Computed values

[DFT-r2SCAN] Ni₂GeSi [P2₁/m]: field gradient Vzz (Ge) = 6.13 ×10²¹ V/m², field gradient's asymmetry (Ge) = 0.94, quadrupole coupling size (Ge) = 29.1 MHz, highest NQR line (Ge) = 4.48 MHz, field gradient Vzz (Si) = -2.12 ×10²¹ V/m², field gradient's asymmetry (Si) = 0.82
[r²SCAN+rVV10] K₂Pd₃PtSe₆ [R3̄m]: field gradient Vzz (K) = -1.22 ×10²¹ V/m², field gradient's asymmetry (K) = 0.00, quadrupole coupling size (K) = 1.78 MHz, highest NQR line (K) = 0.892 MHz, field gradient Vzz (Se) = -8.48 ×10²¹ V/m², field gradient's asymmetry (Se) = 0.73
[DFT-r2SCAN] K₄Pa₃NbO₁₂ [Im3̄m]: field gradient Vzz (Nb) = 0.00 ×10²¹ V/m²
[DFT-r2SCAN] TaRh3Ga2 [P4/mmm]: field gradient Vzz (Ga) = -1.31 ×10²¹ V/m², field gradient's asymmetry (Ga) = 0.00, quadrupole coupling size (Ga) = 5.42 MHz, highest NQR line (Ga) = 2.71 MHz
[r²SCAN+U+rVV10] vacancy-ordered double perovskite Cs₂CrI₆: field gradient Vzz (Cs) = 0.00 ×10²¹ V/m², field gradient Vzz (Cr) = -0.03 ×10²¹ V/m², field gradient Vzz (I) = 24.0 ×10²¹ V/m², field gradient's asymmetry (I) = 0.00, quadrupole coupling size (I) = 400 MHz, highest NQR line (I) = 120 MHz
[DFT-r2SCAN] PbHgTi₂O₆ [C2/c]: field gradient Vzz (Pb) = 16.1 ×10²¹ V/m², field gradient's asymmetry (Pb) = 0.79, field gradient Vzz (Ti) = -2.10 ×10²¹ V/m², field gradient's asymmetry (Ti) = 0.45, quadrupole coupling size (Ti) = 12.5 MHz, highest NQR line (Ti) = 2.63 MHz
[DFT-r2SCAN] Ca₃Mg₂Au₄ [C2/m]: field gradient Vzz (Mg) = -0.76 ×10²¹ V/m², field gradient's asymmetry (Mg) = 0.77, quadrupole coupling size (Mg) = 3.65 MHz, highest NQR line (Mg) = 1.00 MHz
[DFT-r2SCAN] TaPd₁₄Cu [P4/mmm]: field gradient Vzz (Ta) = -5.07 ×10²¹ V/m², field gradient's asymmetry (Ta) = 0.00, quadrupole coupling size (Ta) = 388 MHz, highest NQR line (Ta) = 83.2 MHz, field gradient Vzz (Cu) = 1.10 ×10²¹ V/m², field gradient's asymmetry (Cu) = 0.00
[r²SCAN+rVV10] Y₄BeI₅ [C2/m]: field gradient Vzz (Be) = 0.33 ×10²¹ V/m², field gradient's asymmetry (Be) = 0.28, quadrupole coupling size (Be) = 0.424 MHz, highest NQR line (Be) = 0.215 MHz
[r²SCAN+rVV10] KTlPaCl₆ [P3̄1c]: field gradient Vzz (K) = 0.85 ×10²¹ V/m², field gradient's asymmetry (K) = 0.00, quadrupole coupling size (K) = 1.23 MHz, highest NQR line (K) = 0.617 MHz, field gradient Vzz (Tl) = 5.10 ×10²¹ V/m², field gradient's asymmetry (Tl) = 0.00
[DFT-r2SCAN] NiCuZn₂ [Pmmn]: field gradient Vzz (Ni) = 0.60 ×10²¹ V/m², field gradient's asymmetry (Ni) = 0.77, quadrupole coupling size (Ni) = 2.33 MHz, highest NQR line (Ni) = 1.28 MHz, field gradient Vzz (Cu) = -1.27 ×10²¹ V/m², field gradient's asymmetry (Cu) = 0.84
[DFT-r2SCAN] Nb₃VMn₈ [P1]: field gradient Vzz (V) = -1.89 ×10²¹ V/m², field gradient's asymmetry (V) = 0.23, quadrupole coupling size (V) = 2.37 MHz, highest NQR line (V) = 0.505 MHz